{"compound": "Ti2Rh3", "space_group": "No. 71", "method": "PET-MAD-S 1.6 (machine-learned potential)", "shear modulus (Hill average) [GPa]": 56.43, "Young's modulus (Hill average) [GPa]": 153.1, "Poisson's ratio (Hill average)": 0.356, "longitudinal speed of sound in a polycrystal [km/s]": 5.258, "transverse speed of sound in a polycrystal [km/s]": 2.486, "elastic Debye temperature [K]": 339.9}
{"compound": "V2FePt9", "space_group": "No. 123", "method": "PET-OMat-S (machine-learned potential)", "shear modulus (Hill average) [GPa]": 89.38, "Young's modulus (Hill average) [GPa]": 236.2, "elastic constant C11 [GPa]": 302.6, "elastic constant C12 [GPa]": 181.8, "elastic constant C13 [GPa]": 180.5, "elastic constant C33 [GPa]": 290.2}
{"compound": "ScTiZr6", "space_group": "P-6m2", "method": "PET-OMat-S (machine-learned potential)", "shear modulus (Hill average) [GPa]": 42.29, "Young's modulus (Hill average) [GPa]": 109.2, "elastic constant C11 [GPa]": 146.1, "elastic constant C12 [GPa]": 51.99, "elastic constant C13 [GPa]": 55.61, "elastic constant C33 [GPa]": 165.5}
{"compound": "IrCo7", "space_group": "No. 225", "method": "SevenNet-0 (machine-learned potential)", "shear modulus (Hill average) [GPa]": 48.14, "Young's modulus (Hill average) [GPa]": 131.7, "elastic constant C11 [GPa]": 197.9, "elastic constant C12 [GPa]": 149.4, "elastic constant C44 [GPa]": 75.98, "Poisson's ratio (Hill average)": 0.367}
{"compound": "LiMgBN2", "space_group": "No. 119", "method": "PET-OMAD-S (machine-learned potential)", "shear modulus (Hill average) [GPa]": 21.10, "Young's modulus (Hill average) [GPa]": 58.18, "elastic constant C11 [GPa]": 112.9, "elastic constant C12 [GPa]": 46.50, "elastic constant C13 [GPa]": 65.02, "elastic constant C33 [GPa]": 160.3}
{"compound": "Au3Pd7", "space_group": "C2/m", "method": "PET-OMAD-S (machine-learned potential)", "shear modulus (Hill average) [GPa]": 42.20, "Young's modulus (Hill average) [GPa]": 117.3, "Poisson's ratio (Hill average)": 0.389, "longitudinal speed of sound in a polycrystal [km/s]": 4.001, "transverse speed of sound in a polycrystal [km/s]": 1.703, "elastic Debye temperature [K]": 231.1}
{"compound": "IrCo2Ni2Si10", "space_group": "No. 160", "method": "MACE-MPA-0 (machine-learned potential)", "shear modulus (Hill average) [GPa]": 53.29, "Young's modulus (Hill average) [GPa]": 145.5, "elastic constant C11 [GPa]": 251.8, "elastic constant C12 [GPa]": 138.8, "elastic constant C13 [GPa]": 138.6, "elastic constant C33 [GPa]": 283.1}
{"compound": "K2Li2HfS4", "space_group": "No. 12", "method": "PBEsol", "shear modulus (Hill average) [GPa]": 25.19, "Young's modulus (Hill average) [GPa]": 62.49, "Poisson's ratio (Hill average)": 0.240, "longitudinal speed of sound in a polycrystal [km/s]": 4.559, "transverse speed of sound in a polycrystal [km/s]": 2.666}
{"compound": "Mn5NiCo6", "space_group": "No. 65", "method": "MACE-MPA-0 (machine-learned potential)", "shear modulus (Hill average) [GPa]": 86.20, "Young's modulus (Hill average) [GPa]": 220.2, "Poisson's ratio (Hill average)": 0.277, "longitudinal speed of sound in a polycrystal [km/s]": 5.853, "transverse speed of sound in a polycrystal [km/s]": 3.251, "elastic Debye temperature [K]": 475.4}
{"compound": "Lu4Sb3Se", "space_group": "No. 25", "method": "PET-OMat-S (machine-learned potential)", "shear modulus (Hill average) [GPa]": 39.00, "Young's modulus (Hill average) [GPa]": 96.24, "Poisson's ratio (Hill average)": 0.234, "longitudinal speed of sound in a polycrystal [km/s]": 3.624, "transverse speed of sound in a polycrystal [km/s]": 2.136, "elastic Debye temperature [K]": 232.7}
{"compound": "USb2", "space_group": "P4/nmm", "method": "MACE-MPA-0 (machine-learned potential)", "remark": "not the ground state", "shear modulus (Hill average) [GPa]": 31.03, "Young's modulus (Hill average) [GPa]": 81.99, "elastic constant C11 [GPa]": 121.3, "elastic constant C12 [GPa]": 82.76, "elastic constant C13 [GPa]": 41.23, "elastic constant C33 [GPa]": 120.8}
{"compound": "AuPd2In2", "space_group": "I4mm", "method": "PET-OMat-S (machine-learned potential)", "shear modulus (Hill average) [GPa]": 17.27, "Young's modulus (Hill average) [GPa]": 48.58, "elastic constant C11 [GPa]": 97.78, "elastic constant C12 [GPa]": 95.12, "elastic constant C13 [GPa]": 62.67, "elastic constant C33 [GPa]": 148.3}
{"compound": "MoV3O8", "space_group": "P2/m", "method": "PET-OMat-S (machine-learned potential)", "remark": "doubtful: it relaxed to a cell whose proportions differ from the given one's by over 8%", "shear modulus (Hill average) [GPa]": 106.5, "Young's modulus (Hill average) [GPa]": 273.8, "Poisson's ratio (Hill average)": 0.285, "longitudinal speed of sound in a polycrystal [km/s]": 8.530, "transverse speed of sound in a polycrystal [km/s]": 4.677, "elastic Debye temperature [K]": 704.4}
{"compound": "AuCd5", "space_group": "No. 11", "method": "PET-OMAD-S (machine-learned potential)", "remark": "doubtful: it relaxed to a cell whose proportions differ from the given one's by over 8%", "shear modulus (Hill average) [GPa]": 8.03, "Young's modulus (Hill average) [GPa]": 23.20, "Poisson's ratio (Hill average)": 0.445, "longitudinal speed of sound in a polycrystal [km/s]": 2.758, "transverse speed of sound in a polycrystal [km/s]": 0.866, "elastic Debye temperature [K]": 108.8}
{"compound": "Sc6MnGeN", "space_group": "F-43m", "method": "PET-OMat-S (machine-learned potential)", "shear modulus (Hill average) [GPa]": 40.30, "Young's modulus (Hill average) [GPa]": 103.7, "elastic constant C11 [GPa]": 121.5, "elastic constant C12 [GPa]": 61.14, "elastic constant C44 [GPa]": 48.91, "Poisson's ratio (Hill average)": 0.287}
{"compound": "ordered MgSn0.5Si0.5N2", "space_group": "No. 82", "method": "MACE-MPA-0 (machine-learned potential)", "shear modulus (Hill average) [GPa]": 73.66, "Young's modulus (Hill average) [GPa]": 188.0, "elastic constant C11 [GPa]": 195.5, "elastic constant C12 [GPa]": 101.8, "elastic constant C13 [GPa]": 117.2, "elastic constant C33 [GPa]": 196.1}
{"compound": "MgSc2Se2Te2", "space_group": "No. 5", "method": "r2SCAN", "shear modulus (Hill average) [GPa]": 8.51, "Young's modulus (Hill average) [GPa]": 22.65, "Poisson's ratio (Hill average)": 0.331, "longitudinal speed of sound in a polycrystal [km/s]": 3.004, "transverse speed of sound in a polycrystal [km/s]": 1.509}
{"compound": "ordered Cd0.5Zn0.5S0.75Se0.25", "space_group": "No. 156", "method": "PET-MAD-S 1.6 (machine-learned potential)", "shear modulus (Hill average) [GPa]": 22.02, "Young's modulus (Hill average) [GPa]": 59.08, "elastic constant C11 [GPa]": 89.36, "elastic constant C12 [GPa]": 48.02, "elastic constant C13 [GPa]": 42.13, "elastic constant C33 [GPa]": 118.0}
{"compound": "Hg8SeTe7", "space_group": "Fmm2", "method": "Stillinger-Weber (force field)", "shear modulus (Hill average) [GPa]": 14.84, "Young's modulus (Hill average) [GPa]": 39.95, "Poisson's ratio (Hill average)": 0.346, "longitudinal speed of sound in a polycrystal [km/s]": 2.789, "transverse speed of sound in a polycrystal [km/s]": 1.352, "elastic Debye temperature [K]": 141.1}
{"compound": "MgNiC2", "space_group": "No. 129", "method": "PBEsol", "shear modulus (Hill average) [GPa]": 69.28, "Young's modulus (Hill average) [GPa]": 180.4, "elastic constant C11 [GPa]": 240.9, "elastic constant C12 [GPa]": 106.5, "elastic constant C13 [GPa]": 100.3, "elastic constant C33 [GPa]": 273.2}
{"compound": "Fe5CoNi6", "space_group": "No. 71", "method": "PET-OMat-S (machine-learned potential)", "shear modulus (Hill average) [GPa]": 85.06, "Young's modulus (Hill average) [GPa]": 219.6, "Poisson's ratio (Hill average)": 0.291, "longitudinal speed of sound in a polycrystal [km/s]": 5.800, "transverse speed of sound in a polycrystal [km/s]": 3.150, "elastic Debye temperature [K]": 468.4}
{"compound": "Li2N2C2SO", "space_group": "Pm", "method": "SevenNet-l3i5+D3(BJ) (machine-learned potential)", "shear modulus (Hill average) [GPa]": 9.61, "Young's modulus (Hill average) [GPa]": 25.21, "Poisson's ratio (Hill average)": 0.311, "longitudinal speed of sound in a polycrystal [km/s]": 4.674, "transverse speed of sound in a polycrystal [km/s]": 2.447, "elastic Debye temperature [K]": 332.4}
{"compound": "WV2CrN4", "space_group": "No. 65", "method": "MACE-MPA-0 (machine-learned potential)", "shear modulus (Hill average) [GPa]": 71.06, "Young's modulus (Hill average) [GPa]": 196.4, "Poisson's ratio (Hill average)": 0.382, "longitudinal speed of sound in a polycrystal [km/s]": 6.358, "transverse speed of sound in a polycrystal [km/s]": 2.780, "elastic Debye temperature [K]": 451.1}
{"compound": "C20H28Br2O4", "space_group": "P21/c", "method": "rVV10", "shear modulus (Hill average) [GPa]": 3.99, "Young's modulus (Hill average) [GPa]": 10.85, "Poisson's ratio (Hill average)": 0.360}
{"compound": "CdZn3S3Se", "space_group": "P3m1", "method": "Stillinger-Weber (force field)", "shear modulus (Hill average) [GPa]": 32.10, "Young's modulus (Hill average) [GPa]": 85.14, "elastic constant C11 [GPa]": 128.9, "elastic constant C12 [GPa]": 60.37, "elastic constant C13 [GPa]": 56.19, "elastic constant C33 [GPa]": 131.1}
{"compound": "In2BP2As", "space_group": "No. 8", "method": "MACE-MPA-0 (machine-learned potential)", "shear modulus (Hill average) [GPa]": 22.90, "Young's modulus (Hill average) [GPa]": 61.73, "Poisson's ratio (Hill average)": 0.348, "Vickers hardness (empirical estimate) [GPa]": 3.458, "longitudinal speed of sound in a polycrystal [km/s]": 4.530, "transverse speed of sound in a polycrystal [km/s]": 2.189}
{"compound": "W3Pt", "space_group": "Pm-3n", "method": "PET-OMat-S (machine-learned potential)", "shear modulus (Hill average) [GPa]": 71.54, "Young's modulus (Hill average) [GPa]": 197.9, "elastic constant C11 [GPa]": 533.2, "elastic constant C12 [GPa]": 157.3, "elastic constant C44 [GPa]": 32.42, "Poisson's ratio (Hill average)": 0.383}
{"compound": "ordered Hg0.25Zn0.75Se0.5Te0.5", "space_group": "No. 25", "method": "r2SCAN", "shear modulus (Hill average) [GPa]": 22.46, "Young's modulus (Hill average) [GPa]": 59.10, "Poisson's ratio (Hill average)": 0.316, "longitudinal speed of sound in a polycrystal [km/s]": 3.663, "transverse speed of sound in a polycrystal [km/s]": 1.900}
{"compound": "Mg3Y3PtCuAl", "space_group": "No. 174", "method": "MACE-MPA-0 (machine-learned potential)", "shear modulus (Hill average) [GPa]": 27.34, "Young's modulus (Hill average) [GPa]": 71.40, "elastic constant C11 [GPa]": 93.95, "elastic constant C12 [GPa]": 32.06, "elastic constant C13 [GPa]": 56.64, "elastic constant C33 [GPa]": 73.70}
{"compound": "InGaNAs", "space_group": "Pmm2", "method": "MACE-MPA-0 (machine-learned potential)", "remark": "doubtful: it relaxed to a cell whose proportions differ from the given one's by over 8%", "shear modulus (Hill average) [GPa]": 19.96, "Young's modulus (Hill average) [GPa]": 54.90, "Poisson's ratio (Hill average)": 0.376, "Vickers hardness (empirical estimate) [GPa]": 3.013, "longitudinal speed of sound in a polycrystal [km/s]": 4.115, "transverse speed of sound in a polycrystal [km/s]": 1.837}
{"compound": "Ti2CdBr4", "space_group": "C2/m", "method": "SOGGA", "shear modulus (Hill average) [GPa]": 10.96, "Young's modulus (Hill average) [GPa]": 27.08, "Poisson's ratio (Hill average)": 0.236, "longitudinal speed of sound in a polycrystal [km/s]": 2.606, "transverse speed of sound in a polycrystal [km/s]": 1.532, "elastic Debye temperature [K]": 168.9}
{"compound": "MnNi5", "space_group": "No. 189", "method": "MEAM (force field)", "shear modulus (Hill average) [GPa]": 80.81, "Young's modulus (Hill average) [GPa]": 211.6, "elastic constant C11 [GPa]": 305.9, "elastic constant C12 [GPa]": 146.1, "elastic constant C13 [GPa]": 106.1, "elastic constant C33 [GPa]": 332.4}